Calculated properties

a single Co adatom on Cu(111) with Ti in a quarter of its top layer was studied in r2SCAN+rVV10 (remark: this method missed its lab check on metal adatoms; functionals disagree on its spin; the added element's arrangement is assumed; one such structure, met by chance), where its adsorption energy from the free atom, once it has entered or rearranged the surface equals -4.195 eV.